Simulation summary

* Li6GeMoO8 (space group P2), neutral O interstitial, 32-atom cell: GGA-PBE largest atomic shift in the host crystal 0.650 Å
* Ag2In3 (space group P-3m1), neutral indium self-interstitial, 30-atom host supercell: GGA-PBEsol (remark: doubtful: the cells may differ in a second way, such as a distortion that only some of them made, so their differences needn't come from the stated change) largest atomic shift in the host crystal 1.837 Å
* CdHgZnTe3 (space group Imm2), neutral tellurium self-interstitial, 30-atom host supercell: GGA-PBE largest atomic shift in the host crystal 1.029 Å
* KLiTa2O6 (space group Pmm2), neutral H interstitial, 30-atom cell: GGA-PBEsol largest atomic shift in the host crystal 0.377 Å
* 1T-hafnium(IV) sulfide (space group P-3m1), neutral hafnium self-interstitial, 27-atom supercell at -3% (0001) epitaxial strain: PBE+D3(BJ) largest atomic shift in the host crystal 0.140 Å
* fcc lanthanum metal, neutral oxygen interstitial, 36-atom host supercell: r²SCAN largest atomic shift in the host crystal 0.108 Å
* TaWCSi (space group P-1), neutral Ta vacancy (16-fold site), under +1.2% of biaxial strain in the (001) plane (on the ordered crystal's own axes), 24-atom cell: GGA-PBEsol largest atomic shift in the host crystal 0.133 Å
* ScAlPAs (space group Pmn21), neutral aluminum self-interstitial, 32-atom host supercell: GGA-PBEsol largest atomic shift in the host crystal 0.473 Å
* ordered MoS0.5Se1.5 (space group P3m1), neutral sulfur self-interstitial, 24-atom host supercell: PBE+D3(BJ) largest atomic shift in the host crystal 1.429 Å
* PbSb2O6-type SrSb2O6 (space group P-31m), neutral O interstitial, 27-atom cell: GGA-PBEsol largest atomic shift in the host crystal 0.862 Å
* Ru2ZnGe (space group P4/mmm), neutral oxygen interstitial, 32-atom host supercell: GGA-PBEsol largest atomic shift in the host crystal 0.458 Å
* 2H-carborundum (space group P63mc), neutral fluorine interstitial, 48-atom host supercell: GGA-PBEsol largest atomic shift in the host crystal 0.098 Å
* FeAl6 (space group Cmcm), neutral oxygen interstitial, 28-atom host supercell: GGA-PBEsol largest atomic shift in the host crystal 0.442 Å
* WGeSi (space group I4mm), neutral hydrogen interstitial, 27-atom host supercell: GGA-PBEsol largest atomic shift in the host crystal 0.151 Å
* Ba2HfZrO6 (space group P4/mmm), neutral Li interstitial, 30-atom cell: GGA-PBEsol largest atomic shift in the host crystal 0.394 Å
* hexagonal germanium(IV) oxide, neutral hydrogen interstitial, 27-atom host supercell: GGA-PBEsol largest atomic shift in the host crystal 0.384 Å
* BaAg2O2 (space group I41/amd), neutral silver self-interstitial, 30-atom host supercell: r²SCAN (remark: doubtful: a label or description may not fit the structure that was computed) largest atomic shift in the host crystal 2.606 Å
* Ti2CN (space group R-3m), neutral H interstitial, 28-atom cell: GGA-PBE largest atomic shift in the host crystal 0.110 Å
* PbSiGe2 (space group P-4m2), neutral lead self-interstitial, 32-atom host supercell: GGA-PBEsol (remark: doubtful: the cells may differ in a second way, such as a distortion that only some of them made, so their differences needn't come from the stated change) largest atomic shift in the host crystal 1.101 Å
* germanium (Ge) (space group P-3m1), neutral hydrogen interstitial, 36-atom supercell at -2% (0001) epitaxial strain: GGA-PBE largest atomic shift in the host crystal 0.478 Å
* ZnHfSb2 (space group R3m), neutral Hf interstitial, 28-atom cell: GGA-PBE largest atomic shift in the host crystal 2.383 Å
* tungsten(IV) selenide (WSe2) (space group P63/mmc), neutral tungsten self-interstitial, 24-atom supercell at -3% (0001) epitaxial strain: PBE+D3(BJ) largest atomic shift in the host crystal 1.020 Å
* ordered Zr0.5Ti0.5Si2 (space group P2/c), neutral oxygen interstitial, 36-atom host supercell: GGA-PBEsol largest atomic shift in the host crystal 0.418 Å
* PdTeSe (space group P3m1), neutral H interstitial, 27-atom cell: GGA-PBE largest atomic shift in the host crystal 0.433 Å
* TaMoSe4 (space group P-6m2), neutral Ta interstitial, 24-atom cell: PBE+D3(BJ) largest atomic shift in the host crystal 0.145 Å
* cubic boron nitride, neutral boron self-interstitial, 32-atom host supercell: GGA-PBE largest atomic shift in the host crystal 0.695 Å
* TiVI6 (space group P-31m), neutral carbon interstitial, 24-atom host supercell: PBE+D3(BJ) largest atomic shift in the host crystal 0.892 Å
* Ba2OI2 (space group Ibam), neutral lithium interstitial, 30-atom host supercell: LDA largest atomic shift in the host crystal 0.234 Å
* Rb2SbBr6 (space group Fm-3m), neutral C interstitial, 36-atom cell: GGA-PBEsol largest atomic shift in the host crystal 1.353 Å
* ZnCdIn4O8 (space group F-43m), neutral zinc self-interstitial, 28-atom host supercell: GGA-PBEsol largest atomic shift in the host crystal 1.335 Å
* In2AlN3 (space group Cmc21), neutral N vacancy (next to 2 Al), 24-atom cell: GGA-PBE largest atomic shift in the host crystal 0.362 Å
* HfZrTi2O8 (space group Pmm2), neutral zirconium self-interstitial, 24-atom host supercell: GGA-PBE largest atomic shift in the host crystal 0.888 Å